DFT results

Formula & Space group & Functional & Formation energy per atom [eV per atom] & lab value \\
\hline
Li₂O & No. 136 & N12 & -1.69 & Li2O (fluorite type, Fm-3m): formation enthalpy -142.4 kcal/mol (298 K) \\